Calculated properties

DFT (r2SCAN) predicts that monoclinic Au6As3Te2Se (Cm) has a θD from elastic constants of 144.7 K.

hybrid DFT (HSE06) predicts that trigonal GeVAsO6 (P312) has a calculated minimum vertical band gap of 0.920 eV and a hole effective mass (harmonic mean over directions) of 0.550 m₀.

MACE-MPA-0 (machine-learned potential) predicts that triclinic ScO2 (P-1) (+2% [001] uniaxial strain) has an elastic strain energy of 1.171 meV atom⁻¹ and a σ_uniaxial (tensile > 0) of 1.670 GPa.

EAM (force field) predicts that trigonal Pt3Au2Cu (P-3m1) (uniaxial strain ∥ [1-100]: -1.5%, transverse dimensions constant) (remark: without LO-TO splitting) has a top zone-centre optical mode of 235 1/cm.

DFT (r2SCAN) predicts that trigonal CsScGeBr6 (P312) (at 1 gigapascals) (remark: without LO-TO splitting) has a top zone-centre optical mode of 261 1/cm.

hybrid DFT (HSE06) predicts that monoclinic BeAg2SnTe2Se2 (C2) has an E_form of -0.38 eV per atom.

r2SCAN0 gives monoclinic AgMnAlTe3 (Cm) (remark: not the ground state) a highest spin moment of any atom of 4.553 μ_B.

DFT (r2SCAN) predicts that trigonal Hf4ZrS5Se5 (P3m1) (remark: doubtful: it includes the strain energy of another functional's geometry) has an E_form of -1.69 eV per atom.